Task: estimate the DD-PBE0 result for interstitial H in amorphous InGaZnO4 of low density (5.53 g/cm³) (168-atom sample no. 1, Fermi level at the conduction band minimum, against ½H2) (remark: a learned potential made the glass; the activation energy is too high, to judge by measurements).
Answer: E_form,min + E_mig (long-range), charge +1 0.84 eV